DFT results

Task: estimate the r2SCAN+rVV10 result for HfCl4 adsorbed on a full inhibitor layer of ethanol (bound by EtOH → C2H5O* + ½ H2; 4.7 per nm²), less one molecule per cell, on bare Cu(111) (1.48 nm² cell) (remark: not checked against measurements; includes a rearrangement of the surface; the inhibitors move aside, over an unknown barrier).
Answer: molecular adsorption energy (negative if bound) -2.54 eV

Q: What does scalar-relativistic r2SCAN give for an isolated neutral N–Hg atom pair (lowest electronic state found, spin-unrestricted)?
A: The expectation value of the S² operator with the atoms 1.1 Å apart is 0.75, the expectation value of the S² operator with the atoms 1.2 Å apart is 0.76, the expectation value of the S² operator with the atoms 1.3 Å apart is 0.76, the expectation value of the S² operator with the atoms 1.4 Å apart is 0.76, the expectation value of the S² operator with the atoms 1.5 Å apart is 0.76 and the expectation value of the S² operator with the atoms 1.6 Å apart is 0.76.

Q: What does HSE06 on r2SCAN+rVV10 geometries give for indium and niobium co-doped tetragonal-phase ZrO2 (P42/nmc), at 6.25% and 6.25% of cation sites, respectively (stress-free, one quasi-random Zr28In2Nb2O64 cell) (remark: not checked against measurements)?
A: The offset of the highest occupied level from that of the polar Pca2_1 phase, aligned at the anions is -0.16 eV and the ΔE_CBM vs polar Pca21 phase (anion alignment) is -0.02 eV.

Q: What does DFT-HSE06 give for free-standing 1T-PtSe2 monolayer with Se at the Pt site (remark: such values missed their lab check)?
A: The transition level ε(+/0) measured from the VBM is 0.22 eV, the transition level ε(+/0) measured down from the CBM is 1.76 eV and the defect level ε(+1/0) with respect to the vacuum level is -5.91 eV.

Task: estimate the rev-vdW-DF2 result for CCN adsorbed on Ru/Si-terminated CsCl-type RuSi(110).
Answer: closest C(ads)–Si(surf) contact 1.83 Å, closest C(ads)–Ru(surf) contact 2.10 Å, C–C bond distance in the adsorbate 1.39 Å and d(C–N) in the adsorbate 1.17 Å

Task: estimate the rev-vdW-DF2//r2SCAN+rVV10 result for the reaction O-H* + MoO2Cl2 → O-MoO2Cl* + HCl at a full inhibitor layer of hexafluoroacetylacetone (enol) (bound by Hhfac + OH* → C5HO2F6* + H2O; 2.7 per nm²), less one molecule per cell, on amorphous Al2O3 with 7.2 OH per nm² (1.11 nm² cell) (remark: not checked against measurements; one patch of a glass that a learned potential made; the slab has a lower form).
Answer: saddle-point energy relative to the isolated reactants 0.21 eV, activation barrier relative to the adsorbed state 0.69 eV, energy change of reaction from isolated reactants to adsorbed products 0.00 eV and ΔE_rxn (separated reactants → separated products) 0.07 eV

Q: What does PBE0-D3(BJ) give for gaseous AlFCl2?
A: The electric dipole moment is 0.49 D, the HOMO eigenvalue is -9.66 eV, the calculated frontier orbital energy gap is 8.11 eV, the ZPE is 15.2 kJ/mol, the absolute entropy at 298 K (standard state) is 311 J/(mol K) and the harmonic frequency of the strongest IR band is 636 cm^-1.

Task: estimate the r2SCAN-D4//ωB97X-D3(BJ) result for the gas-phase dissociative electron attachment e⁻ + Mo(NMe2)2 → Mo(NMe2) + NMe2⁻ (remark: not checked against measurements).
Answer: thermochemical threshold at 0 K 2.62 eV